{"compound": "intermetallic Ce₂PtIn₈", "space_group": "P4/mmm", "system": "iridium dissolved at low concentration", "method": "r2SCAN", "remark": "it replaces Pt; with a chemical potential of -2.02 eV for the replaced atom", "ΔH_sol (elemental solute reference) [eV]": -1.52}